When lithium antimonate [#161] is calculated with a calculation of effective masses (r2SCAN on HSE06's structure, without spin-orbit coupling), the average effective mass of holes is 2.90 m₀, the conduction-band density of states effective mass is 0.48 m₀, the effective electron mass m_n* in the direction of lowest mass is 0.39 m₀, the m*_e along the heaviest axis is 0.55 m₀, the splitting between the lowest and next conduction bands at the conduction band minimum is 4.93 eV and the density of states effective mass of holes m_dh is 8.56 m₀.

We ran a calculation of effective masses (r2SCAN on HSE06's structure, without spin-orbit coupling) on HgPtSeS [#8] and found that its average effective mass of holes is 0.72 m₀, its conduction-band density of states effective mass is 1.59 m₀, its effective electron mass m_n* in the direction of lowest mass is 0.25 m₀, its m*_e along the heaviest axis is 2.31 m₀, its splitting between the lowest and next conduction bands at the conduction band minimum is 1.23 eV and its density of states effective mass of holes m_dh is 2.95 m₀.

When HfZrSeS5 [#6] is calculated with r2SCAN+rVV10, averaged at 300 K, the average effective mass of holes is 1.47 m₀.

We ran r2SCAN, averaged at 300 K on AuScO2 [#194] and found that its average effective mass of holes is 0.71 m₀.

When ScRhTe [#216] is calculated with r2SCAN, averaged at 300 K, the average effective mass of holes is 0.31 m₀.

When Li2BaSnS4 [#121] is calculated with r2SCAN, averaged at 300 K, the average effective mass of holes is 1.09 m₀.

When SrMgSi [#62] is calculated with r2SCAN, averaged at 300 K, the average effective mass of holes is 0.41 m₀.

When HfAsI [#156] is calculated with r2SCAN+D4, averaged at 300 K, the average effective mass of holes is 1.28 m₀.

We ran r2SCAN+D4, averaged at 300 K on Ag2TeI6 [#162] and found that its average effective mass of holes is 1.44 m₀.

When BaLaCrS4 [I4mm] is calculated with r2SCAN+rVV10, averaged at 300 K, the average effective mass of holes is 1.40 m₀.

We ran r2SCAN+rVV10, averaged at 300 K on silver iodide [#63] and found that its average effective mass of holes is 0.55 m₀.

We ran r2SCAN+D4, averaged at 300 K on gold(I) sulfate [#68] and found that its average effective mass of holes is 0.63 m₀.

When YSnSbO6 [#33] is calculated with a calculation of effective masses (r2SCAN on HSE06's structure, without spin-orbit coupling), the average effective mass of holes is 8.87 m₀, the conduction-band density of states effective mass is 0.38 m₀, the effective electron mass m_n* in the direction of lowest mass is 0.33 m₀, the m*_e along the heaviest axis is 0.46 m₀, the splitting between the lowest and next conduction bands at the conduction band minimum is 1.57 eV and the density of states effective mass of holes m_dh is 17.83 m₀.

We ran r2SCAN+rVV10, averaged at 300 K on Mg2BiI [#166] and found that its average effective mass of holes is 0.73 m₀.

We ran r2SCAN, averaged at 300 K on CaFeZnAs2 [#14] and found that its average effective mass of holes is 2.49 m₀.

We ran r2SCAN, averaged at 300 K on chalcopyrite cadmium tin phosphide and found that its average effective mass of holes is 0.40 m₀.

When Tl2TiO3 [#63] is calculated with r2SCAN, averaged at 300 K, the average effective mass of holes is 1.30 m₀.

When double perovskite barium indium tantalate is calculated with a calculation of effective masses (r2SCAN on HSE06's structure, without spin-orbit coupling), the average effective mass of holes is 2.13 m₀, the conduction-band density of states effective mass is 8.52 m₀, the effective electron mass m_n* in the direction of lowest mass is 2.60 m₀, the m*_e along the heaviest axis is 2.60 m₀, the splitting between the lowest and next conduction bands at the conduction band minimum is 0.20 eV and the density of states effective mass of holes m_dh is 7.09 m₀.

When Cd3(BO3)2 [C2/m] is calculated with r2SCAN, averaged at 300 K, the average effective mass of holes is 1.95 m₀.

When Mg2NCl [R-3m] is calculated with r2SCAN+rVV10, averaged at 300 K, the average effective mass of holes is 1.80 m₀.

When BaSbO2Cl [#63] is calculated with r2SCAN, averaged at 300 K, the average effective mass of holes is 3.16 m₀.

When BaBi2Sb2O9 [I4/mmm] is calculated with r2SCAN, averaged at 300 K, the average effective mass of holes is 1.88 m₀.

When AsTeI [#156] is calculated with r2SCAN+rVV10, averaged at 300 K, the average effective mass of holes is 0.59 m₀.

When LiBeScN2 [P3m1] is calculated with r2SCAN, averaged at 300 K, the average effective mass of holes is 0.65 m₀.